{"compound": "scheelite-type BaWO4", "space_group": "I41/a", "method": "r²SCAN", "averaged Ba self-IFC [N/m]": 97, "averaged W self-IFC [N/m]": 1043, "averaged O self-IFC [N/m]": 260}